[PBE0-D3(BJ)//ωB97X-D3(BJ)] the gas-phase dissociative electron attachment e⁻ + HfCl(NH2)3 → Hf(NH2)3 + Cl⁻ (remark: not checked against measurements): 0 K thermochemical threshold energy = 1.91 eV
[PBE0-D3(BJ)//ωB97X-D3(BJ)] the gas-phase dissociative ionization e⁻ + Ti(CF3)Cl3 → TiCl3⁺ + CF3 + 2 e⁻ (remark: not checked against measurements): 0 K thermochemical threshold energy = 10.82 eV
[r2SCAN-D4//ωB97X-D3(BJ)] electron-induced heterolytic cleavage Al(SiH3)Cl2 → Al(SiH3)Cl⁺ + Cl⁻ in the gas phase (remark: not checked against measurements): 0 K thermochemical threshold energy = 8.29 eV
[ωB97M-V//ωB97X-D3(BJ)] electron-induced heterolytic cleavage GaH(OH)2 → Ga(OH)2⁺ + H⁻ in the gas phase (remark: not checked against measurements): 0 K thermochemical threshold energy = 10.38 eV
[B2GP-PLYP-D3(BJ)//ωB97X-D3(BJ)] dissociative electron ionisation of an isolated BFCl2 molecule giving neutral BCl2, F⁺ and 2 outgoing electrons (remark: not checked against measurements): 0 K thermochemical threshold energy = 24.40 eV
[ωB97M-V//ωB97X-D3(BJ)] the gas-phase dissociative ionization e⁻ + Si(nPr)F2 → SiF2⁺ + nPr + 2 e⁻ (remark: not checked against measurements): 0 K thermochemical threshold energy = 12.26 eV
[PBE0-D3(BJ)//ωB97X-D3(BJ)] reaction As(NCO)3(g) + e⁻ → As(NCO)2⁻(g) + NCO(g) (remark: not checked against measurements): 0 K thermochemical threshold energy = 1.38 eV
[r2SCAN-D4//ωB97X-D3(BJ)] electron-induced heterolytic cleavage SiH3 → SiH2⁺ + H⁻ in the gas phase (remark: not checked against measurements): 0 K thermochemical threshold energy = 11.41 eV
[ωB97M-V//ωB97X-D3(BJ)] dissociative electron attachment to gas-phase SiF2(NiPr2) yielding SiF(NiPr2)⁻ + F (remark: not checked against measurements): 0 K thermochemical threshold energy = 4.67 eV
[PBE0-D3(BJ)//ωB97X-D3(BJ)] the gas-phase dissociative electron attachment e⁻ + VOCl2 → VCl2⁻ + O (remark: not checked against measurements): 0 K thermochemical threshold energy = 3.89 eV
[ωB97M-V//ωB97X-D3(BJ)] gas-phase dissociative ionization e⁻ + TeHEt → TeH + C2H5⁺ + 2 e⁻ (remark: not checked against measurements): 0 K thermochemical threshold energy = 10.09 eV
[ωB97M-V//ωB97X-D3(BJ)] the gas-phase ion-pair formation e⁻ + PF2Cl → PFCl⁺ + F⁻ + e⁻ (remark: not checked against measurements): 0 K thermochemical threshold energy = 10.60 eV